First-principles data

Within DFT (r2SCAN), SbSc₆Sn₂ (space group P6̄2m) is found to have a scandium 3d density of states at the Fermi energy per eV per scandium atom of 0.95, a tin 5s density of states at the Fermi energy per eV per tin atom of 0.004, a tin 5p density of states at the Fermi energy per eV per tin atom of 0.16, an antimony 5s density of states at the Fermi energy per eV per antimony atom of 0.017 and an antimony 5p density of states at the Fermi energy per eV per antimony atom of 0.077.
Sc6CuZn3 (space group P21/m) was studied in DFT (r2SCAN), where its ΔH_f equals -0.26 eV atom⁻¹.
Within DFT (r2SCAN), Sn2AsP (space group R-3m) is found to have a ρλ product along the least favorable axis of 9.94 ×10⁻¹⁶ Ω m².
BaO₁₀Si₃Y₂ (space group P2₁/m) was studied in DFT (r2SCAN), where its density of states effective mass for electrons equals 0.48 mₑ, its effective density of states in the conduction band at 300 K equals 8.3e+18 cm^-3, its energy separation to the next conduction band equals 0.44 eV, its hole effective mass m_p* equals 6.6 mₑ, its valence band DOS mass equals 8.6 mₑ and its valence band effective density of states N_v at 300 K equals 6.3e+20 cm^-3.
BiCl₈CsZn₂ (space group R3̄) was studied in hybrid DFT (HSE06), where its calculated E_gap equals 4.54 eV.
C₂₀H₂₀CuN₁₀O₈ (space group P1̄) was studied in r2SCAN+rVV10, where its number of 3d electrons per copper atom in filled states equals 9.2, its DOS-weighted average of E − E_VBM over occupied Cu 3d states equals -2.57 eV, its number of 2p electrons per carbon atom in filled states equals 2.7, its DOS-weighted average of E − E_VBM over occupied C 2p states equals -5.05 eV, its number of 2p electrons per oxygen atom in filled states equals 4.6 and its DOS-weighted average of E − E_VBM over occupied O 2p states equals -4.02 eV.
Mn₄S₈Sr (space group R3̄m) was studied in DFT (r2SCAN), where its strontium 4d density of states at the Fermi energy per eV per strontium atom equals 0.13, its manganese 3d density of states at the Fermi energy per eV per manganese atom equals 0.60 and its sulfur 3p density of states at the Fermi energy per eV per sulfur atom equals 0.38.
GeKS₄Sc (space group P2₁/m) was studied in r2SCAN+rVV10, where its NN Ge–S separation equals 2.17 angstrom, its NN Sc–S separation equals 2.56 angstrom and its NN K–S separation equals 3.02 angstrom.
Ag(PF6)2 (space group P-1) was studied in r2SCAN+rVV10, where its 44 component of the elastic stiffness tensor in Voigt notation equals 10.8 GPa, its 55 component of the elastic stiffness tensor in Voigt notation equals 11.7 GPa, its 66 component of the elastic stiffness tensor in Voigt notation equals 9.3 GPa, its 14 component of the elastic stiffness tensor in Voigt notation equals -0.8 GPa, its 15 component of the elastic stiffness tensor in Voigt notation equals 0.8 GPa and its 16 component of the elastic stiffness tensor in Voigt notation equals 1.7 GPa.
Within DFT (r2SCAN), AgPd₈Sn₂ (space group Immm) is found to have an Ag-site V_zz of 0.50 ×10²¹ V/m², an asymmetry parameter of the electric field gradient at Ag of 0.36, a Sn-site V_zz of 2.12 ×10²¹ V/m² and an asymmetry parameter of the electric field gradient at Sn of 0.30.
Within r2SCAN+rVV10, F₇Hg₂Pa (space group Cc) is found to have a mean atomic volume of 15.5 Å3/atom.
AuInPt₂ (space group P4/mmm) was studied in DFT (r2SCAN), where its bare plasma frequency ω_pl equals 3.33 eV, its v_F,rms equals 6.27 ×10⁵ m/s, its bulk resistivity × electron mean free path equals 29.3 ×10⁻¹⁶ Ω m², its lowest Drude plasma frequency equals 3.10 eV, its maximum Drude plasma frequency equals 3.74 eV and its best-axis ρλ equals 26.1 ×10⁻¹⁶ Ω m².
Ag₄Ca₃Mg₄ (space group Immm) was studied in DFT (r2SCAN), where its average Ca Bader charge equals 1.36 e, its average Mg Bader charge equals 1.26 e and its average Ag Bader charge equals -2.28 e.
Within r2SCAN+rVV10, C₁₁H₁₂ClNO₄S (space group P1̄) is found to have a number of 2p electrons per carbon atom in filled states of 2.7, a DOS-weighted average of E − E_VBM over occupied C 2p states of -5.68 eV, a number of 1s electrons per hydrogen atom in filled states of 0.6, a DOS-weighted average of E − E_VBM over occupied H 1s states of -5.90 eV, a number of 2p electrons per oxygen atom in filled states of 4.5 and a DOS-weighted average of E − E_VBM over occupied O 2p states of -4.58 eV.
Within DFT (r2SCAN), Ca₃P₄Sr₂ (space group P2₁/c) is found to have an electron m* (∥ b) of 0.64 mₑ, an electron effective mass along c of 0.71 mₑ and a m_e* (⊥ bc) of 9.5 mₑ.
I₄Rb₂Yb (space group I4/mmm) was studied in r2SCAN+rVV10, where its electron effective mass equals 0.48 mₑ.
Within hybrid DFT (HSE06), Ba6Pb2NF (space group Fm-3m) is found to have a bandgap calculated with spin–orbit coupling (SOC) of 0.00 eV.
Within r2SCAN+rVV10, Br₅PuTh (space group P2₁/m) is found to have a density of states at the Fermi level of 0.51 per eV per atom.
Within DFT (r2SCAN), Cs₃La₃O₈Pu (space group R3̄m) is found to have an unsigned on-site spin magnetic moment (Pu, w/ SOC) of 3.38 Bohr magnetons and a net μ_spin (SOC) of 3.82 μB per formula unit.
AgPSe (space group Pnma) was studied in DFT (r2SCAN), where its bulk elastic modulus equals 53 GPa.
Within DFT (r2SCAN), Au₂RbTl₂ (space group C2/m) is found to have a mean Bader basin volume V_Bader of Rb of 28.0 Å3, a mean Bader basin volume V_Bader of Au of 28.5 Å3 and a mean Bader basin volume V_Bader of Tl of 32.1 Å3.
Within r2SCAN+U+rVV10, Cl₄MnPb (space group I4₁/amd) is found to have a VB1–VB2 splitting in the spin channel of the VBM of 0.01 eV.
Within DFT (r2SCAN), Rh₃Si₅Y₂ (space group Ibam) is found to have a mean atomic volume of 16.3 Å3/atom.
Within r2SCAN+rVV10, C₁₅H₁₁Cl₂N₃O₂S (space group P1̄) is found to have a mean atomic volume of 11.4 Å3/atom.